{"formula": "LaRhI", "sg": "P-3m1", "case": "temperature: 30", "xc": "Boltzmann equation in r2SCAN+rVV10", "mean ratio of phonon line width to phonon frequency at 30 K (DFT-BTE, r2SCAN) [%]": 0.07, "off-diagonal share of the lattice thermal conductivity at 30 K from r2SCAN Boltzmann transport [%]": 0.05}